First-principles data

We ran EAM (force field) on tetrataenite (FeNi) ((001) in-plane biaxial strain of -1%) and found that its strain energy Es is 1.210 meV per atom and its direction-averaged in-plane stress σip (positive for tension) is -1.953 GPa. We ran rev-vdW-DF2 on Mo1 S2 Se2 W1 in P6̄m2 (uniaxially strained by -0.5% along [11̄00]) and found that its strain energy Es is 0.334 meV per atom and its uniaxial stress (+ tensile, − compressive) is -1.002 GPa.